Computed values

When Y2Ag3Pt3P2 in Fmm2 is calculated with TM, the density of states within about 0.4 eV of the Fermi energy is 0.403 states/eV per atom and the mixing enthalpy with respect to P4mm YPt$_3$P and P4mm YAg$_3$P is 82.07 meV/atom.

When BTe in R3m, #160 is calculated with LDA, the average volume per atom is 20 Å^3/atom.

We ran WC on Ti$_2$MgC in R3m, #160 and found that its density of states within about 0.2 eV of the Fermi energy is 0.708 states/eV per atom and its Fermi-surface average of v$_F$ is 2.672 10⁵ m/s.

When Ga$_2$ZnCu$_2$Mg in P$\bar{3}$m1, #164 is calculated with PBEsol, the density of states within about 0.2 eV of the Fermi energy is 0.266 states/eV per atom, the direction-averaged Drude plasma frequency is 7.916 eV, the free-carrier plasma energy in the ab plane is 7.770 eV, the intraband plasma frequency ω$_p$ (E ∥ c) is 8.200 eV, the direction-averaged ρλ is 9.169 10⁻¹⁶ Ω m² and the basal-plane ρλ is 9.456 10⁻¹⁶ Ω m².

When Ta$_2$YSi$_2$C in P4/mmm, #123 is calculated with HSE06 (remark: doubtful: it includes the strain energy of another functional's geometry), the E$_{form}$ is -0.6 eV atom⁻¹.

When ZnPbO3 in R32 is calculated with TASK, the calculated band-gap energy is 0.6 eV.

We ran vdW-DF-C09 on ZrSc$_2$MgO$_6$ in R3, #146 (remark: doubtful: it includes the strain energy of another functional's geometry) and found that its E$_{form}$ is -3.7 eV atom⁻¹.

When RuNbZr$_2$N$_4$ in Pmm2, #25 is calculated with PBEsol, the minimum optical phonon frequency ω$_{min}$ at the Γ point (imaginary modes negative) is 82.49 cm⁻¹.